First-principles data

When LiTiRhGe (F-43m, #216) is calculated with DD-RSH-CAM, the calculated electronic band gap is 1.73 eV.
When In2GaSb2As (P3m1, #156) is calculated with TM, the calculated electronic band gap is 0.00 eV.
When Cs2SrPbCl6 (Fm-3m) (on the lattice of Cs2SrCdCl6) is calculated with r2SCAN meta-GGA, the calculated electronic band gap is 4.67 eV.
We ran DFT (PBEsol) on ScAu2Zn (Fm-3m, #225) and found that its calculated electronic band gap is 0.00 eV.